Calculated properties

monoclinic Zr2Fe2GeSiC (Cm) was studied in r2SCAN, where its C44 equals 144 GPa, its C55 equals 88.1 GPa, its C66 equals 99.9 GPa, its C15 equals 15.3 GPa, its C25 equals 0.9 GPa and its C35 equals -13.2 GPa.

Within r²SCAN+rVV10, tetragonal strontium bismuth iodide (Sr8Bi5I) (I-4) is found to have a mean Bader atomic volume of strontium of 22.3 Å^3, a mean Bader atomic volume of bismuth of 58.1 Å^3 and a mean Bader atomic volume of iodine of 51.2 Å^3.